First-principles data

VSc3O4Cl4 (Fmm2) | HSE06+D3(BJ) | cell volume per atom 17 Å³/atom
Na2CsRbSeS (Imm2) | r²SCAN | εs 9
NaBa2O3 (Immm) | r²SCAN | D_calc 5.163 g/cc | mean distance to the closest neighbouring atom 2.359 Å | a-axis length 3.670 Å | b 4.343 Å | c-axis length 13.95 Å | avg. NN distance at the Na site (4 neighbors) 2.259 Å
SrBrCl (F-43m) | PBEsol+D3(BJ) | calculated band gap 4.5 eV